[DFT-PBEsol] TiPtCu (P-6m2, No. 187): V/N = 14.2 Å^3/atom
[DFT-r2SCAN] InScO2 (R-3m): V/N = 15.2 Å^3/atom
[DFT-HSE06] Al4Se3S2 (C2/m, No. 12): V/N = 19.5 Å^3/atom
[DFT-PBEsol] Ag2CdVTe4 (I-42m, No. 121), uniaxial strain ∥ [001]: -0.5%: V/N = 30.5 Å^3/atom
[DFT-r2SCAN] Mn2CoAl (F-43m) (remark: doubtful: the run may have ended in a false, metastable or unconverged electronic or spin state): V/N = 12.9 Å^3/atom
[DFT-r2SCAN] YNi2Al (P4/mmm, No. 123): V/N = 15.2 Å^3/atom
[DFT-PBEsol] FrNa2AsS4 (I-42m, No. 121), biaxial ε∥ = +1.5%, (100) plane: V/N = 28.9 Å^3/atom
[DFT-r2SCAN] In2Ga2AsBi3 (Pmm2, No. 25): V/N = 32.6 Å^3/atom